crystal & space group & theory & remark & LO phonon at Γ [cm⁻¹] & measured \\
\hline
T′-Nd2CuO4 & I4/mmm & r²SCAN+U & the highest of several in any direction; with HSE06's ε∞ & 620 & - \\
corundum-type Mg$_4$O$_9$Ta$_2$ & P$\bar{3}$c1 & r2SCAN meta-GGA & the highest of several in any direction & 817 & - \\
2H-Se$_2$W & - & r²SCAN0 & the highest of several in any direction & 325 & - \\
F$_6$GdK$_3$ & P2$_1$/c & r²SCAN+D3 & the highest of several in any direction; with HSE06's ε∞ & 446 & - \\
zircon-type O$_4$VY & - & PBE+U & the highest of several in any direction & 928 & - \\
cubic CoO & Fm$\bar{3}$m & DFT (PBEsol) & the mean of the levels into which its lower symmetry splits it; the same as its TO mode, since it is a metal in this method & 361 & zone-centre LO phonon = 542 cm⁻¹ (NaCl structure) \\
2H-AlN & - & PBE0 & the highest of several in any direction & 932 & zone-centre LO phonon = 888 cm⁻¹ (wurtzite, 298 K, A1, Raman scattering) \\
type-a CuF$_3$K & - & r²SCAN+rVV10 & the highest of several in any direction; with HSE06's ε∞ & 576 & - \\
α-Cr$_2$O$_3$ & - & r²SCAN+D3 & the highest of several in any direction; with HSE06's ε∞ & 754 & - \\
CaO$_4$W & I4$_1$/a & PBE0 & the highest of several in any direction & 922 & - \\
inverse spinel Fe$_2$MgO$_4$ & Imma & PBE+U & the highest of several in any direction & 667 & - \\
CaH$_2$O$_2$ & P$\bar{3}$m1 & r²SCAN+D3 & the highest of several in any direction & 3818 & - \\
F$_4$LiY & I4$_1$/a & r²SCANh & the highest of several in any direction & 591 & - \\
CrBr3 & R-3 & r²SCAN+U+rVV10 & the highest of several in any direction; with HSE06's ε∞ & 315 & - \\
CrO$_6$Sc$_3$ & R$\bar{3}$ & r²SCAN+U & the highest of several in any direction; with HSE06's ε∞ & 756 & - \\
tetragonal MoO$_4$Sr & - & DFT (PBE) & the highest of several in any direction & 884 & - \\